r2SCAN+rVV10 predicts that Ge2P2Sr in R-3m has a mean atomic volume of 21.8 A^3/atom.
PBEsol+SOC gives FeNi9Zn2 in P4/mmm (at 7.5 GPa) a theoretical band gap of 0.00 eV.
rVV10 predicts that Al2Cu3GaSe6 in C2 has a lowest ω_opt(Γ) (< 0 if imaginary) of 23.36 cm^-1.
r2SCAN predicts that MgO6Si2Zn in P3m1 has a mean atomic volume of 9.5 A^3/atom.
HSE06 predicts that TiNi5 in Cmmm (+0.75% biaxial strain in the (001) plane) has a mean atomic volume of 11.1 A^3/atom.
MS0 predicts that P4Sc5Se in Immm (remark: doubtful: it includes the strain energy of another functional's geometry) has an E_form of -1.68 eV atom⁻¹.
EAM (force field) gives Mo2Pt2W in I4mm (remark: doubtful: it relaxed to a cell whose proportions differ from the given one's by over 8%; without LO-TO splitting) a highest phonon wavenumber at q = 0 (without LO–TO splitting) of 210 cm^-1.
TM gives PrAgAl3 in I4mm (remark: doubtful: the cell isn't fully relaxed) a mean atomic volume of 20.2 A^3/atom.
SCAN gives BaIn3Mg in I-4m2 a theoretical band gap of 0.00 eV.
r2SCAN gives Al3Ir2PdZr3 in P-62m (using the Zr3Co2PdAl3 cell parameters) an average DOS within approximately ±0.2 eV of the Fermi level of 0.363 states/eV per atom.
PBEsol gives Ag2InF5 in Cmcm (+0.5% biaxial strain in the (010) plane) a mean atomic volume of 17.2 A^3/atom.
PET-OMat-S+D3(BJ) (machine-learned potential) gives stannic fluoride (SnF4) in C2/c (at 1 GPa) (remark: without LO-TO splitting) a highest phonon wavenumber at q = 0 (without LO–TO splitting) of 508 cm^-1.
SevenNet-l3i5 (machine-learned potential) gives ZrMnPt2 in Pmmm (remark: not the ground state) a θD from elastic constants of 248.3 K.
r2SCAN gives SrSn3Ti4O12 in Amm2 (-1% uniaxial strain along [010]) a longest center-to-vertex distance in the Sn coordination polyhedron of 2.357 Å and an average Poisson strain of 0.561 %.
r2SCAN gives Li7Nb12S24 in P-1 a θD from elastic constants of 397.2 K.
GW (G0W0@HSE06) gives GeO4Sn in Cmmm (-1.2% isotropic strain within the (100) plane) a theoretical band gap of 4.02 eV.
HSE06 gives BrI2Pt in C2/c (+2% isotropic strain within the (001) plane) an a of 7.435 Å, a b of 12.39 Å, a c lattice constant of 13.34 Å, a ρ of 5.894 g/cm^3, a mean distance to the closest neighbouring atom of 2.536 Å and a d_min(I–first shell) of 2.608 Å.
r2SCAN predicts that Ag3F7Hf in Cm (uniaxially strained by +2.4% along [100], zero transverse strain) (remark: doubtful) has a directional harmonic mean hole mass ⟨1/mh*⟩⁻¹ of 8.905 mₑ.
BEEF-vdW gives RbPH in P1 a mean atomic volume of 30.4 A^3/atom.
HSE12 gives C2H6Zn in P21/c (at 2 GPa) (remark: doubtful) a directional harmonic mean hole mass ⟨1/mh*⟩⁻¹ of 1.869 mₑ.
MACE-MPA-0 (machine-learned potential) predicts that O6TeW in Cmmm (remark: without LO-TO splitting) has a highest phonon wavenumber at q = 0 (without LO–TO splitting) of 921 cm^-1.
MEAM (force field) gives Co4Mn3 in I4/mmm a mean atomic volume of 11.3 A^3/atom.
r2SCAN gives As2In5N2P in Imm2 an average DOS within approximately ±0.2 eV of the Fermi level of 0.024 states/eV per atom.
B3LYP gives AlAs8Bi2Ga5In4 in C2 (remark: doubtful: the k-mesh, or the interpolation on it, may be too coarse) a theoretical direct gap Eg,dir of 0.308 eV.